Computed values

crystal & space group & case & theory & remark & result \\
\hline
ordered AlP$_{0.25}$As$_{0.75}$ & Pmn2$_1$, no. 31 & Zn-for-Al substitution (site 3 of 4), 1 in every 16 substituted & hybrid DFT (HSE06) & - & computed widest band gap in the vicinity of the Fermi level 1.983 eV; computed HOMO-LUMO energy gap ΔE$_{HL}$ 0.000 eV \\
MgSc$_2$MoO$_6$ & R3, no. 146 & Bi-for-Mg substitution, 1 in every 4 substituted & B3LYP & doubtful & computed widest band gap in the vicinity of the Fermi level 2.062 eV \\
V3Cr5 & Im-3m & Co substituting for Cr (next to 8 Cr), 1 in 20 & DFT (LDA) & doubtful: it includes the strain energy of another functional's geometry & substitutional energy 0.27 eV \\
ordered Ta$_5$Ge$_{2.5}$Si$_{0.5}$ & F222, no. 22 & - & DFT (r2SCAN) & - & lattice constant a 9.344 Å; lattice parameter b 9.348 Å; c-axis length 12.01 Å \\
TlSe-type In$_{0.5}$Ga$_{0.5}$Te & - & Nb-for-Ga substitution, 1 in every 8 substituted & hybrid DFT (HSE06) & doubtful & total spin moment m$_s$ of the cell 2 μ_B \\
MgBi$_2$O$_6$ & P4$_2$/mnm, no. 136 & Na-for-Bi substitution, 1 in every 8 substituted & DFT (r2SCAN) & doubtful & substitutional energy 6.20 eV \\
RaSr$_2$S$_3$ (10$\bar{1}$0) & P$\bar{3}$m1, no. 164 & 11.3 Å thin film & DFT-PBEsol & - & computed smallest direct gap 0.801 eV \\
Li$_2$SOH$_2$ & Pmn2$_1$, no. 31 & - & hybrid DFT (HSE06) & - & excess enthalpy over a mechanical mixture of Ama2 LiOH and Ama2 LiSH 31.41 meV per atom \\
ordered SnGe$_{0.5}$Si$_{1.5}$N$_4$ & R3m, no. 160 & - & HSE12s & - & computed widest band gap in the vicinity of the Fermi level 3.296 eV; computed HOMO-LUMO energy gap ΔE$_{HL}$ 3.296 eV \\
LaRhNiP$_2$ & P4/nmm, no. 129 & - & DFT-PBEsol & - & computed E$_{gap}$ 0.00 eV \\
UB2O6 & C2 & sheet, 2 layers & HSE06+D3(BJ) & - & E$_{vac}$ − E$_{CBM}$ 4.42 eV \\
K3YCl6 & R-3 & I substituting for Cl, 1 in 18 & hybrid DFT (HSE06) & - & computed widest band gap in the vicinity of the Fermi level 5.622 eV; computed HOMO-LUMO energy gap ΔE$_{HL}$ 5.622 eV \\
Mg$_7$In & C2/m, no. 12 & neutral native In interstitial, 32-atom cell, Mg-rich growth conditions & r2SCAN+SOC & doubtful: it includes the strain energy of another functional's geometry & formation enthalpy 1.75 eV \\
Ir$_2$NiO$_6$ (001) & P4$_2$/mnm, no. 136 & 13.9 Å thin film & DFT (LDA) & - & vacuum work function 6.16 eV \\
RhCoCuAl$_3$ (010) & Amm2, no. 38 & 10.4 Å thin film & DFT (r2SCAN) & - & vacuum work function 4.83 eV \\
Cs$_2$GeBr$_6$ & Fm$\bar{3}$m, no. 225 & - & OFR2 & - & average electron effective mass 0.52 mₑ \\
UNi$_2$As$_2$ (100) & P4/nmm, no. 129 & 8.3 Å thin film & DFT (LDA) & - & N(E) within ~0.2 eV of E$_F$ 2.038 states/eV per atom; spin polarization P close to the Fermi level 73.48 %; largest local spin magnetic moment μ$_{spin}$ 1.905 μ_B \\
V$_5$BGe$_3$ & P6$_3$/mcm, no. 193 & Ga-for-B substitution, 1 in every 4 substituted & DFT (r2SCAN) & - & lattice constant a 7.342 Å; c-axis length 4.963 Å; doped-site bond distance d$_{avg}$, averaged over the 6 nearest neighbours 2.387 Å; per-atom volume change ΔV/V$_0$ 2.283 % \\
La$_3$Mn$_2$N$_5$ (100) & Immm, no. 71 & 3.6 Å thin film & PBEsol+SOC & not the ground state & vacuum work function 1.92 eV \\
V$_4$AgTe$_8$ & I$\bar{4}$m2, no. 119 & I-for-Te substitution (4-fold site), 1 in every 16 substituted & DFT-PBEsol & - & substitutional energy -0.24 eV \\
V$_2$WSi$_6$ & C222, no. 21 & - & DFT (r2SCAN) & - & formation energy per atom -0.40 eV atom⁻¹ \\
Pd$_{10}$CdGaAs$_2$ & Pmmm, no. 47 & Ag-for-Pd substitution (next to 2 As), with 5% silver & DFT (r2SCAN) & doubtful: the average over energy may be far from the value at the Fermi level itself, and can even change the other way & N(E) within ~0.4 eV of E$_F$ 0.228 states/eV per atom \\
MgHf$_2$Ga$_9$ & P4/mmm, no. 123 & - & hybrid DFT (HSE06) & - & N(E) within ~0.4 eV of E$_F$ 0.339 states/eV per atom \\
Cs$_2$AlH$_3$F$_2$ & Amm2, no. 38 & - & DFT (LDA) & doubtful: it includes the strain energy of another functional's geometry & excess enthalpy over a mechanical mixture of P4/mmm Cs$_2$AlF$_5$ and P4/mmm Cs$_2$AlH$_5$ 23.31 meV per atom \\